Calculated properties

## Ta3ZnN (tantalum zinc nitride) (No. 63), (131) facet
r²SCAN results
surface energy σ: 2.5 J/m2